Simulation summary

r²SCAN+rVV10 run on clean (0001) facet of Ru, bis(hexafluoroacetylacetonato)copper adsorbed on a full inhibitor layer of (dimethylamino)trimethylsilane (bound by SiMe3(NMe2) → SiC5H14N* + ½ H2; 1.9 per nm²), less one molecule per cell,, in-plane cell area 1.57 nm² (remark: not checked against measurements) finished: energy change on adsorption of the intact molecule (negative if bound) = -3.57 eV
HSE06-D3(BJ)//r²SCAN+rVV10 run on non-crystalline SiO2 with 4.1 surface OH groups per square nanometer, tris(tert-butoxy)(hydroxy)silane adsorbed on a full inhibitor layer of (dimethylamino)trimethylsilane (bound by SiMe3(NMe2) + H* → SiC3H9* + C2H7N; 2.8 per nm²), in-plane cell area 1.45 nm² (remark: not checked against measurements; one patch of a glass that a learned potential made; the slab has a lower form) finished: energy change on adsorption of the intact molecule (negative if bound) = -0.80 eV
ωB97M-V//r²SCAN+rVV10 run on bare a-HfO2, HfCl4 adsorbed on a full inhibitor layer of aniline (bound by aniline → C6H6N* + H*; 1.7 per nm²), in-plane cell area 1.19 nm² (remark: not checked against measurements; one patch of a glass that a learned potential made) finished: energy change on adsorption of the intact molecule (negative if bound) = -2.75 eV
r²SCAN+rVV10 run on clean TiN (100) facet, bis(ethylcyclopentadienyl)ruthenium adsorbed on a full inhibitor layer of iodoethane (bound by EtI → C2H5* + I*; 1.7 per nm²), less one molecule per cell,, in-plane cell area 1.78 nm² (remark: not checked against measurements) finished: energy change on adsorption of the intact molecule (negative if bound) = -1.54 eV
rev-vdW-DF2//r²SCAN+rVV10 run on clean (110) facet of W, MoCl5 adsorbed on a full inhibitor layer of (dimethylamino)dimethyl(3,3,3-trifluoropropyl)silane (bound by SiMe2(C2H4CF3)(NMe2) → SiC6H13NF3* + CH3*; 1.3 per nm²), less one molecule per cell,, in-plane cell area 1.48 nm² (remark: not checked against measurements) finished: energy change on adsorption of the intact molecule (negative if bound) = -5.88 eV
rev-vdW-DF2//r²SCAN+rVV10 run on bare Cu(111), HfCl4 adsorbed on a full inhibitor layer of butanoic acid (bound by nPrCOOH → C4H7O2* + ½ H2; 6.1 per nm²), 1.48 nm² cell (remark: not checked against measurements) finished: energy change on adsorption of the intact molecule (negative if bound) = -0.33 eV